Calculated properties

When a surface Hf atom (bonded to 5 O, and to F of the adsorbate; 1.4 Å below the adsorbate-free surface's top heavy atom) beside intact adsorbed CHF3 on pristine (001) facet of m-HfO2 (adsorbed at an areal density of 0.95/nm²) is calculated with r²SCAN ΔSCF on r²SCAN+rVV10 geometries (remark: its lab check passed, but had no case like this; the surface is metastable, as it has a lower form; a bond of the surface opens; less sure for a transition metal in a compound), the core-level Hf 4f7/2 binding-energy shift (relative to the substrate's own line) is 0.28 eV, the initial-state part of the Hf 4f7/2 shift (relative to the substrate's own line) is 0.07 eV and the final-state (screening) part of the Hf 4f7/2 shift (relative to the substrate's own line) is 0.21 eV.